Simulation summary

| formula | symmetry | system | functional | formation energy per atom [eV/atom] |
|---|---|---|---|---|
| CaGd2BeAl2Si2O12 | I41/acd | - | r2SCAN meta-GGA | -3.30 |
| AgBi8Cu7O8S8 | No. 115 | - | r²SCAN+rVV10 | -0.80 |
| AgCuB2Se4 | No. 17 | - | r2SCAN meta-GGA | -0.13 |
| Pr4Sn3Sb8 | No. 12 | no spin | r2SCAN meta-GGA | -0.78 |